Task: estimate the r²SCAN+rVV10 result for the reaction Mo(CO)6 → Mo(CO)5* + CO at a full inhibitor layer of trichloro(propyl)silane (bound by Si(nPr)Cl3 + H* → SiC3H7Cl2* + HCl; 2.7 per nm²) on amorphous Al<sub>2</sub>O<sub>3</sub> surface with an OH density of 7.2 nm⁻² (1.11 nm² supercell) (remark: not checked against measurements; a higher saddle may lie on the way; one patch of a glass that a learned potential made; the slab has a lower form).
Answer: transition-state energy (relative to the separated reactants) 2.80 eV and activation barrier (from the adsorbed state) 3.51 eV

Q: What does rev-vdW-DF2//r²SCAN+rVV10 give for the reaction [C2H5O]* + MoF6 → F* + [C2H5O]MoF5 at a full inhibitor layer of ethanol (bound by EtOH + OH* → C2H5O* + H2O; 3.4 per nm²) on amorphous SiO<sub>2</sub> surface with an OH density of 4.1 nm⁻² (1.45 nm² supercell) (remark: not checked against measurements; one patch of a glass that a learned potential made; the slab has a lower form)?
A: The transition-state energy (relative to the separated reactants) is 0.60 eV, the activation barrier (from the adsorbed state) is 0.90 eV, the reaction energy (from the separated reactants to the adsorbed products) is -0.97 eV and the reaction energy (from the separated reactants to the separated products) is -0.46 eV.

Q: What does optB88-vdW//r²SCAN+rVV10 give for the reaction Ru(tmm)(CO)3 → C7H5O3Ru* + H* (by C-H scission; Ru(tmm)(CO)3 = tricarbonyl(trimethylenemethane)ruthenium) at a full inhibitor layer of 3-hexyne (bound by hexyne → C6H9* + ½ H2; 3.2 per nm²), less one molecule per cell, on bare Ru(0001) (1.57 nm² cell) (remark: not checked against measurements)?
A: The transition-state energy (relative to the separated reactants) is 0.87 eV, the activation barrier (from the adsorbed state) is 1.48 eV, the shift of the transition-state energy by the inhibitor (inhibited less uninhibited surface, each at its best site) is 3.60 eV and the reaction energy (from the separated reactants to the adsorbed products) is 0.34 eV.

Q: What does ωB97M-V//r²SCAN+rVV10 give for the reaction N-H* + MoO2Cl2 → N-MoO2Cl* + HCl at a full inhibitor layer of acetylacetone (enol) (bound by Hacac + NH2* → C5H7O2* + NH3; 3.4 per nm²), less one molecule per cell, on NH<sub>2</sub>/NH-terminated amorphous Si<sub>3</sub>N<sub>4</sub> (4.3 NH<sub>2</sub>/nm², 4.3 NH/nm²) (1.16 nm² supercell) (remark: not checked against measurements; its edge-sharing tetrahedra may be unusually reactive; one patch of a glass that a learned potential made; the slab has a lower form)?
A: The transition-state energy (relative to the separated reactants) is 0.10 eV, the activation barrier (from the adsorbed state) is 1.13 eV, the reaction energy (from the separated reactants to the adsorbed products) is -0.10 eV and the reaction energy (from the separated reactants to the separated products) is 0.22 eV.